{"compound": "triclinic LiC₂HO₂", "space_group": "No. 2", "system": "+3% uniaxial strain along [100]", "method": "HSE06+BSE", "lowest direct exciton binding energy [eV]": 2.689}
{"compound": "MgCdHgTe3", "space_group": "Imm2", "method": "PET-MAD-S 1.6 (machine-learned potential)", "bulk modulus B0 [GPa]": 37}
{"compound": "cubic LiTaF₆", "space_group": "No. 225", "method": "MS2", "enthalpy of formation [eV per atom]": -3.11}
{"compound": "Ag3NbS2TeSe", "space_group": "Cm", "method": "vdW-DF3-opt1", "enthalpy of formation [eV per atom]": -0.39}
{"compound": "tetragonal Zr₂PdAu₃", "space_group": "No. 99", "method": "r2SCAN+SOC", "enthalpy of formation [eV per atom]": -0.76}
{"compound": "monoclinic KInAg₂F₄", "space_group": "No. 6", "method": "PBEsol", "cell volume per atom [Å³ per atom]": 16.3}
{"compound": "Au7Cu", "space_group": "Fm-3m", "method": "vdW-DF3-opt1", "lowest zone-center optical phonon frequency (negative if imaginary) [cm^-1]": 37.35}
{"compound": "cubic La₂AgSi", "space_group": "No. 225", "method": "HSE12s", "near-Fermi-level density of states (DOS, window half-width ≈ 0.2 eV) [states/eV per atom]": 0.696, "mean Fermi velocity ⟨vF⟩ [10⁵ m/s]": 3.085}
{"compound": "tetragonal Hf₃TaC₂N₂", "space_group": "No. 123", "method": "PBEsol", "remark": "without LO-TO splitting", "maximum zone-center phonon frequency (no LO-TO splitting) [cm^-1]": 648}
{"compound": "tetragonal K₅AuO₂Te", "space_group": "No. 123", "method": "PET-OMAD-S (machine-learned potential)", "bulk modulus B0 [GPa]": 23}
{"compound": "monoclinic Sr₂Sc₂O₅", "space_group": "No. 12", "system": "at 2.5 GPa", "method": "r2SCAN", "ε(0)": 15.5}
{"compound": "monoclinic ordered Ba₀.₅Ca₀.₅I₀.₂₅Br₁.₇₅", "space_group": "No. 8", "method": "r2SCAN+D3(BJ)", "lowest zone-center optical phonon frequency (negative if imaginary) [cm^-1]": 16.42}